Calculated properties

Crystal & Space group & Case & Functional & Remark & Result \\
\hline
wurtzite AlN with Hf on 12.5% of the cation sites and compensating vacancies on 4.17% of the cation sites & - & stress-free, one quasi-random Al40Hf6N48 cell & DFT-HSE06 & the same calculation in r2SCAN+rVV10 missed its lab check & piezoelectric coupling coefficient k$_t$^2 17.0 % \\
GaSb & F-43m & 90° Shockley partial, Burgers vector 1/6⟨112⟩, line along ⟨110⟩, glide plane (111), core structure: glide set, with the double-period reconstruction, dipole array with cores 21 Å apart & dielectric-dependent r2SCAN hybrid on r2SCAN geometries & the same calculation in HSE06 missed its lab check & highest occupied level relative to the bulk VBM, over both cores (bulk band gap 0.7 eV) 0.09 eV; lowest empty electronic level of the two cores, referenced to the bulk E$_v$ (E$_g$,bulk = 0.7 eV) 0.61 eV \\
gas-phase dissociative ionization e⁻ + Sn(iPr)(NMe2)2 → Sn(NMe2)2⁺ + iPr + 2 e⁻ & - & - & B2GP-PLYP-D3(BJ)//ωB97X-D3(BJ) & not checked against measurements & thermodynamic threshold energy at 0 K 7.65 eV \\
isolated neutral Rb–Te diatomic system & - & lowest-lying state found, classical elastic scattering, repulsive part of the interaction, vs. relative kinetic energy & scalar-relativistic ωB97M-V & not checked against measurements & σ$_m$ at 100 eV 5.65 Å²; σ$_m$ at 300 eV 3.43 Å²; σ$_m$ at 1000 eV 1.86 Å²; σ$_m$ at 3000 eV 0.973 Å² \\
pristine tungsten (110) substrate & - & surface W atom (bonded to 10 W, and to 2 Cl of the adsorbate; 0.1 Å above the adsorbate-free surface's top heavy atom) beside the adsorbed product of the step MoCl3* → MoCl2* + Cl* (earlier: MoCl5 dissociates at its bond to Cl, then the fragment gives Cl to the face), adsorbed at an areal density of 0.88/nm² & r2SCAN+rVV10 & one Cl had left the Mo atom beforehand, which the equation doesn't show; the product may have lower forms & minimum W–W bond length 2.75 angstrom; largest bonded W–W distance 3.18 angstrom; interatomic distance of the W-Cl bond (substrate to adsorbate) 2.60 angstrom \\
gas-phase reaction SiH3(iBu) → SiH2 + isobutane & - & - & ωB97M(2)//PBE0-D3(BJ) & - & reaction enthalpy at 298 K 220.1 kJ mol⁻¹ \\
Ru Σ7 (0001) twist GB (hcp) with Mo & - & 1.33 nm² per solute atom & DFT-r2SCAN & not checked against measurements & free-surface segregation energy, ΔE$_{seg}$^FS, relative to substitutional solute in bulk Ru, for the lowest-energy site on either fracture surface (negative = segregation favored) -0.39 eV \\
elementary step CH$_3$CHCHC* → CH$_2$CHCHC* + H* at the N/Ti-terminated (100) surface of TiN & - & - & harmonic transition-state theory on RPBE//rev-vdW-DF2 & - & log10 of the forward rate coefficient in s⁻¹ at 200 °C -0.7; log10 of the forward rate coefficient in s⁻¹ at 300 °C 1.5; log10 of the forward rate coefficient in s⁻¹ at 400 °C 3.1; log10(k$_{rev}$/s⁻¹) at 300 °C, per site at unit coverages 7.0 \\
OH-terminated amorphous SiO$_2$ (4.1 OH nm⁻²) & - & reaction O-H* + RuO4 → O-RuO3(OH)* at a full inhibitor layer of benzotriazole (bound by benzotriazole + OH* → C6H4N3* + H2O; 2.1 per nm²), 1.45 nm² periodic slab, gas held at 10 Pa & transition-state theory on optB88-vdW//r2SCAN+rVV10 & not checked against measurements; one patch of a glass that a learned potential made; the slab has a lower form; with estimated vibrations & log10 of the first-order rate constant for reaction of the adsorbed species, in s⁻¹, at 250 °C -2.2 \\
dissociative electron attachment to gas-phase Pt(C$_2$H$_4$)(CO)$_2$ producing Pt(CO)$_2$⁻ and C$_2$H$_4$ & - & - & ωB97M-V//ωB97X-D3(BJ) & not checked against measurements & thermodynamic threshold energy at 0 K 0.30 eV \\
glassy Ga$_2$O$_3$ & - & Ga atom (bonded to 5 O at 1.87 to 2.07 Å), quenched sample no. 4, free of defects & DFT-r2SCAN & such values missed their lab check; a learned potential made the glass & nuclear quadrupole coupling constant C_Q of ⁷¹Ga -15.6 MHz; EFG asymmetry parameter η 0.56 \\
cubic Rb & #229 & cell and coordinates from the r²SCAN meta-GGA & r2SCAN+SOC + Boltzmann transport with a constant mean free path & not checked against measurements & transverse orbital magnetoresistance ratio averaged over three axes for field times mean free path of 100 T nm 0.00 %; transverse orbital magnetoresistance ratio averaged over three axes for field times mean free path of 1000 T nm 0.014 %; longitudinal orbital MR ratio [ρ(B) − ρ(0)]/ρ(0) at Bℓ = 100 T nm, three-axis mean 0.00 %; longitudinal orbital MR ratio [ρ(B) − ρ(0)]/ρ(0) at Bℓ = 1000 T nm, three-axis mean 0.006 % \\